{"compound": "KYCu2O4", "space_group": "Amm2", "method": "DFT (PBEsol)", "ΔE_f [eV atom⁻¹]": -1.6}
{"compound": "SnZrS2Se2", "system": "two-dimensional (2D) nanosheet, +2% uniaxial strain along a shortest lattice vector, other dimensions held", "method": "DFT (PBE)", "remark": "doubtful", "work function Φ [eV]": 6.2}
{"compound": "hexagonal Lu4AsPSe3", "space_group": "P-6m2, no. 187", "method": "revTPSS", "calculated E_gap [eV]": 0.0}
{"compound": "tetragonal TiTaN2", "space_group": "P4/mmm, no. 123", "system": "+1.6% biaxial strain in the (001) plane", "method": "revPBE", "calculated E_gap [eV]": 0.0}
{"compound": "monoclinic Cu3AgAs4S4", "space_group": "Pm, no. 6", "system": "-3% biaxial strain in the (001) plane", "method": "PET-OMat-S (machine-learned potential)", "volume [A^3/atom]": 20}
{"compound": "tetragonal AlGa2P3", "space_group": "I-4m2, no. 119", "system": "-0.75% biaxial strain in the (001) plane", "method": "MACE-MPA-0 (machine-learned potential)", "volume [A^3/atom]": 21}
{"compound": "orthorhombic Cu3Mn", "space_group": "Cmmm, no. 65", "method": "TPSS", "remark": "not the ground state", "electronic DOS in a window of about ±0.2 eV centered on the Fermi energy [states/eV per atom]": 0.457, "average Fermi velocity [10⁵ m/s]": 4.488, "spin polarisation near the Fermi level [%]": -35.65, "maximum local spin moment [μB]": 3.372}
{"compound": "α-cesium antimony chloride", "space_group": "P321, no. 150", "system": "at 2 GPa", "method": "DFT (PBEsol)", "electron effective mass [m_e]": 0.42}